DFT results

- OsW₃Zr₂ (R3̄m, No. 166): r2SCAN crystal density 14.17 g/cm3, cohesive energy per atom 7.46 eV atom⁻¹, density of states at the Fermi level 0.65 per eV per atom
- Cs₂PdS₁₂Si₅ (I4/mcm, No. 140): r2SCAN G 4 GPa, Young's modulus E 11 GPa
- Al₂O₄V (Imma, No. 74): r2SCAN V/N 9.6 A^3/atom
- As₃CaCs₃MgZn (Aem2, No. 39): HSE06+D3 calculated electronic band gap 1.69 eV
- CsK₂Se₄Ta (Ama2, No. 40): HSE06 calculated lowest direct bandgap 3.22 eV, calculated electronic band gap Eg with SOC included 3.02 eV
- (0 0 1)-oriented LaRu₂Si surface (I4₁/amd, No. 141): RPBE Ead of N using RPBE -1.01 eV
- Ca₄Ni₃O₁₀ (C2/m, No. 12): HSE06 calculated lowest direct bandgap 2.72 eV
- (101̄0)-oriented GaHoO₃ surface (P6₃cm, No. 185): r2SCAN γ_surf 1.17 J/m2